DFT results

[r²SCAN] monoclinic O₈Sb₂Zn₃ in C2/c: ΔHf = -1.61 eV atom⁻¹
[r²SCAN] rhombohedral B₂O₆Sr₃ in R3̄c: ΔHf = -3.10 eV atom⁻¹
[r2SCAN+rVV10] cubic OSZr: ΔHf = -2.84 eV atom⁻¹
[r²SCAN] triclinic AuCu₈Ga₇O₁₆ in P1: ΔHf = -1.23 eV atom⁻¹
[GGA-PBEsol] tetragonal Pt₈Sc in I4/mmm: ΔHf = -0.49 eV atom⁻¹
[r²SCAN] Pd4Te in Fdd2: ΔHf = -0.19 eV atom⁻¹
[r2SCAN+rVV10] tetragonal Au₂Ca₂Hg in P4/mbm: ΔHf = -0.72 eV atom⁻¹
[GGA-PBEsol] monoclinic IrTi₈W₂ in C2/m: ΔHf = -0.21 eV atom⁻¹
[r2SCAN+rVV10] Ba3V2O7 in I4/mmm: ΔHf = -3.04 eV atom⁻¹
[HSE] CuBeGaSe3 in Cm: ΔHf = -0.71 eV atom⁻¹
[GGA-PBEsol] cubic Be₇BiCd₂₄Se₃₂ in P4̄3m: ΔHf = -0.55 eV atom⁻¹
[r2SCAN+rVV10] tetragonal CeCuGe₂Pt in P4/nmm: ΔHf = -0.78 eV atom⁻¹
[r2SCAN+rVV10] rhombohedral KS₂Sm in R3̄m: ΔHf = -2.18 eV atom⁻¹
[r2SCANh] Cu8In7CrSe8S8 in C2: ΔHf = -0.63 eV atom⁻¹
[r²SCAN] tetragonal Ba₅Bi₂O₂ in P4/mmm: ΔHf = -1.90 eV atom⁻¹
[r²SCAN] orthorhombic O₃SrZn₂ in Immm: ΔHf = -2.06 eV atom⁻¹
[r²SCAN] V2Sb in I4/mmm: ΔHf = -0.28 eV atom⁻¹
[r²SCAN] triclinic O₁₆OsZn₁₅ in P1: ΔHf = -1.45 eV atom⁻¹
[r²SCAN] orthorhombic AlFe₃Si₅Ta₃ in Immm: ΔHf = -0.45 eV atom⁻¹
[r²SCAN] orthorhombic FeMnZr in Amm2: ΔHf = -0.14 eV atom⁻¹
[r²SCAN] monoclinic CsC₄O₃N₂H₄Br in P2₁/c: ΔHf = -0.78 eV atom⁻¹
[HSEsol] CuAu-I ordered As₂GaIn in P4̄m2: ΔHf = -0.37 eV atom⁻¹
[HSE06+D3] orthorhombic AlCdSbTe in Pmn2₁: ΔHf = -0.32 eV atom⁻¹
[r²SCAN] double perovskite Ca₂IrMgO₆: ΔHf = -2.32 eV atom⁻¹
[r2SCANh] triclinic Ca₁₆Ge₁₅O₄₈Sn in P1̄: ΔHf = -2.48 eV atom⁻¹
[r2SCAN+rVV10] monoclinic B₂BaS₄ in Cc: ΔHf = -1.17 eV atom⁻¹
[optB86b-vdW] triclinic ClF₇₁Se₁₂ in P1: ΔHf = -1.65 eV atom⁻¹
[GGA-PBEsol] monoclinic Ge₁₆Hf₁₅Ir in Cm: ΔHf = -0.64 eV atom⁻¹
[r²SCAN] ScMnPt2 in P4/mmm: ΔHf = -1.05 eV atom⁻¹
[r2SCAN+rVV10] rhombohedral CsS₂Sm in R3̄m: ΔHf = -2.15 eV atom⁻¹
[r²SCAN] orthorhombic Al₄MgNi in Pmma: ΔHf = -0.28 eV atom⁻¹
[rev-vdW-DF2] rhombohedral Pt₁₁S₂₄Se in R3̄, ISPIN = 1: ΔHf = -0.36 eV atom⁻¹